Computed values

Q: What does optB88-vdW//rev-vdW-DF2 give for CoCp(CO) adsorbed on Co/Si-terminated CoSi(100) (remark: the same calculation in rev-vdW-DF2 missed its lab check; some starts fell apart, so it may be short-lived)?
A: The formation energy (against Co(s), CH4(g), H2O(g) and H2(g)) is 5.55 eV.

Task: estimate the rev-vdW-DF2 result for Al(N(CH3)2)I adsorbed on Al-terminated θ-CuAl2(001) (remark: this method missed its lab check).
Answer: formation energy (against Al(s), CH4(g), NH3(g), HI(g) and H2(g)) -1.17 eV

Q: What does HSE give for interstitial N2 in a-InGaZnO4 (cooling rate 270 K/ps) (at a site beside a void where it rests at charge 0 as an N2 molecule, with N bonded to no metal, and N bonded to no metal, Fermi level at the conduction band minimum, against N2 gas) (remark: a learned potential made the glass; not checked against measurements; without dispersion; one site in one model)?
A: The formation energy (charge 0) is 0.24 eV.

Q: What does HSE give for interstitial F in amorphous In-Ga-Zn-O with an In:Ga:Zn atomic ratio of 1:1:4 (at a site where it rests at charge -1 as a fluoride ion, with F bonded to Zn at 1.92 Å, In at 2.11 Å, Fermi level at the conduction band minimum, against ½F2) (remark: a learned potential made the glass; not checked against measurements; one site in one model)?
A: The formation energy (charge -1) is -2.96 eV.

Task: estimate the DD-PBE0 result for interstitial O in amorphous In-Ga-Zn oxide (In:Ga:Zn = 1:1:2) (at a site where it rests at charge 0 as a peroxide ion, with O bonded to Ga at 2.13 Å, Zn at 2.16 Å, In at 2.22 Å, and O bonded to Ga at 1.91 Å, Zn at 2.10 Å, Zn at 2.11 Å, Fermi level at the conduction band minimum, against ½O2) (remark: a learned potential made the glass; not checked against measurements, and a related check on crystals missed; one site in one model).
Answer: formation energy (charge 0) 1.21 eV

Task: estimate the RPBE//rev-vdW-DF2 result for Rh(CO)/RhSi(011) (MnP-type, Si-terminated, axes b < a < c) (remark: the same calculation in rev-vdW-DF2 missed its lab check).
Answer: formation energy (against Rh(s), CH4(g), H2O(g) and H2(g)) 1.51 eV

Q: What does rev-vdW-DF2 give for CH2CH(CH2)O/Mo(321) (remark: this method missed its lab check)?
A: The formation energy (against CH4(g), H2O(g) and H2(g)) is 0.85 eV.

Task: estimate the r²SCAN+rVV10//rev-vdW-DF2 result for dmap adsorbed on Ni/Si-terminated NiSi(111) precovered with 10.4 O per nm² (1.16 nm² cell, dmap: 1-dimethylamino-2-propoxide) (remark: the same calculation in rev-vdW-DF2 missed its lab check on clean surfaces; the surface itself rearranges; the layer rearranges into a lower form than its reference; the layer has a lower arrangement that the search missed; the search may have missed a lower arrangement of the layer; may include a further rebuilding of the surface).
Answer: formation energy (against CH4(g), H2O(g), NH3(g) and H2(g)) 1.96 eV and change in adsorption energy from the clean surface (positive if weaker) -0.74 eV